Simulation summary

Sb2S3, isolated sheet, -0.8% uniaxial strain along the shortest lattice vector by PET-OMAD-S (machine-learned potential) => strain energy E_s 0.226 meV atom⁻¹, uniaxial stress (tension positive) -0.388 N/m
hexagonal Gd2O3, biaxial ε_∥ = +0.5%, (0001) plane by rigid-ion Morse (force field) => strain energy E_s 0.456 meV atom⁻¹, direction-averaged in-plane stress σ_ip (positive for tension) 0.964 GPa
SrCdZnAs2 [P3m1, trigonal], biaxial ε_∥ = +3%, (0001) plane by SevenNet-l3i5 (machine-learned potential) => strain energy E_s 11.01 meV atom⁻¹, direction-averaged in-plane stress σ_ip (positive for tension) 2.278 GPa
C54 TiSi2 [Fddd], -2.4% uniaxial strain along [010] by DFT-PBE => strain energy E_s 8.430 meV atom⁻¹, uniaxial stress σ (positive in tension) -8.094 GPa